Within PBEsol+U, CuV5O12 (C2) is found to have a largest shear thickness coupling k2 of 2.8 %, a largest clamped film e31f of 0.40 C/m² and a largest harvesting figure of 1.2 GPa.
SrBi3Fe3TiO12 (R3) was studied in r²SCAN+U and HSE06, where its largest shear thickness coupling k2 equals 39.4 %, its largest clamped film e31f equals 4.21 C/m² and its largest harvesting figure equals 23.4 GPa.
Within r²SCAN+rVV10 and r²SCAN, TeSe5 (C2) is found to have a largest shear thickness coupling k2 of 38.2 %, a largest clamped film e31f of 0.97 C/m² and a largest harvesting figure of 6.2 GPa.
Sr2BiIn3O8 (R3m) was studied in r²SCAN, where its largest shear thickness coupling k2 equals 8.6 %, its largest clamped film e31f equals 0.86 C/m² and its largest harvesting figure equals 7.9 GPa.
Within r²SCAN, Ca2VO3(AsO4) (Cm) is found to have a largest shear thickness coupling k2 of 0.4 %, a largest clamped film e31f of 0.15 C/m² and a largest harvesting figure of 0.32 GPa.
Within r²SCAN+U and HSE06, ZnMnSnO4 (P4122) is found to have a largest shear thickness coupling k2 of 0.0 %, a largest clamped film e31f of 0.10 C/m² and a largest harvesting figure of 0.1 GPa.
Within r²SCAN and HSE06, åkermanite-type Sr2CuSi2O7 is found to have a largest shear thickness coupling k2 of 1.6 %, a largest clamped film e31f of 0.26 C/m² and a largest harvesting figure of 0.9 GPa.
Within r²SCAN, SrYAl3O7 (Cmm2) is found to have a largest shear thickness coupling k2 of 11.8 %, a largest clamped film e31f of 0.85 C/m² and a largest harvesting figure of 7.1 GPa.
Within r²SCAN+rVV10 and r²SCAN, ZnIn2TeS3 (P1) is found to have a largest shear thickness coupling k2 of 3.2 %, a largest clamped film e31f of 0.29 C/m² and a largest harvesting figure of 0.9 GPa.
gamma-MnSe was studied in r²SCAN and HSE06, where its largest shear thickness coupling k2 equals 1.5 %, its largest clamped film e31f equals 0.22 C/m² and its largest harvesting figure equals 0.7 GPa.
Within r²SCAN+rVV10 and r²SCAN, GaS (P-6m2) is found to have a largest shear thickness coupling k2 of 0.5 %, a largest clamped film e31f of 0.18 C/m² and a largest harvesting figure of 0.4 GPa.
Within r²SCAN, SiO2 (C2221) is found to have a largest shear thickness coupling k2 of 0.5 %, a largest clamped film e31f of 0.13 C/m² and a largest harvesting figure of 0.5 GPa.
Within r²SCAN, AgScV2O7 (C2) is found to have a largest shear thickness coupling k2 of 4.6 %, a largest clamped film e31f of 0.60 C/m² and a largest harvesting figure of 2.5 GPa.
Within r²SCAN, Sr3AlSbO7 (I4mm) is found to have a largest shear thickness coupling k2 of 10.5 %, a largest clamped film e31f of 1.12 C/m² and a largest harvesting figure of 8.2 GPa.
Within r²SCAN+rVV10 and r²SCAN, HgCd4Se5 (R3m) is found to have a largest shear thickness coupling k2 of 2.6 %, a largest clamped film e31f of 0.30 C/m² and a largest harvesting figure of 0.8 GPa.
Within r²SCAN, AgZn2GaSe4 (I-42m) is found to have a largest shear thickness coupling k2 of 0.1 %, a largest clamped film e31f of 0.06 C/m² and a largest harvesting figure of 0 GPa.
CrZrNbO6 (P42nm) was studied in r²SCAN+U and HSE06, where its largest shear thickness coupling k2 equals 0.6 %, its largest clamped film e31f equals 0.41 C/m² and its largest harvesting figure equals 0.54 GPa.
MgZrPt2Sb2 (I-42d) was studied in r²SCAN, where its largest shear thickness coupling k2 equals 0.4 %, its largest clamped film e31f equals 0.29 C/m² and its largest harvesting figure equals 0.4 GPa.
Within r²SCAN, KMgP3O9 (P-6c2) is found to have a largest shear thickness coupling k2 of 0.1 %, a largest clamped film e31f of 0.07 C/m² and a largest harvesting figure of 0.1 GPa.
Within r²SCAN, Ca4Mg4Fe3H22 (P-43m) is found to have a largest shear thickness coupling k2 of 0.6 %, a largest clamped film e31f of 0.19 C/m² and a largest harvesting figure of 0.28 GPa.
BaPtO3 (P63mc) was studied in r²SCAN, where its largest shear thickness coupling k2 equals 9.3 %, its largest clamped film e31f equals 0.81 C/m² and its largest harvesting figure equals 4.4 GPa.
BaSr2Mn2Si4O14 (C2) was studied in r²SCAN+U and HSE06, where its largest shear thickness coupling k2 equals 12.7 %, its largest clamped film e31f equals 0.94 C/m² and its largest harvesting figure equals 10.6 GPa.
Sr2YCu2MnO7 (Ima2) was studied in r²SCAN+U and PBEsol+U, where its largest shear thickness coupling k2 equals 0.4 %, its largest clamped film e31f equals 0.41 C/m² and its largest harvesting figure equals 0.97 GPa.
ordered Sc0.25Al0.75N (Cm) was studied in r²SCAN, where its largest shear thickness coupling k2 equals 15.4 %, its largest clamped film e31f equals 1.67 C/m² and its largest harvesting figure equals 25.8 GPa.
Sr2MgAs2 (Cmc21) was studied in r²SCAN+rVV10 and r²SCAN, where its largest shear thickness coupling k2 equals 5.9 %, its largest clamped film e31f equals 0.60 C/m² and its largest harvesting figure equals 2.9 GPa.
Within r²SCAN, Ge(SO4)2 (R3) is found to have a largest shear thickness coupling k2 of 2.2 %, a largest clamped film e31f of 0.44 C/m² and a largest harvesting figure of 3.1 GPa.
Within r²SCAN+U and HSE06, AgNi2RuO6 (R3) is found to have a largest shear thickness coupling k2 of 1.0 %, a largest clamped film e31f of 0.62 C/m² and a largest harvesting figure of 1.6 GPa.
Within PBEsol+U, LaIrSbO6 (P312) is found to have a largest shear thickness coupling k2 of 1.4 %, a largest clamped film e31f of 0.50 C/m² and a largest harvesting figure of 1.7 GPa.
Ca4MgNi3Si8O24 (C2) was studied in r²SCAN+U and HSE06, where its largest shear thickness coupling k2 equals 0.0 %, its largest clamped film e31f equals 0.06 C/m² and its largest harvesting figure equals 0.05 GPa.
Within r²SCAN, ordered LiTa0.125Nb0.875O3 (R3) is found to have a largest shear thickness coupling k2 of 48.3 %, a largest clamped film e31f of 4.31 C/m² and a largest harvesting figure of 44.5 GPa.
Within r²SCAN, Ca2ScAlS5 (Cmc21) is found to have a largest shear thickness coupling k2 of 4.2 %, a largest clamped film e31f of 0.42 C/m² and a largest harvesting figure of 1.1 GPa.
Within r²SCAN, LuP3O9 (Cc) is found to have a largest shear thickness coupling k2 of 1.0 %, a largest clamped film e31f of 0.23 C/m² and a largest harvesting figure of 1.1 GPa.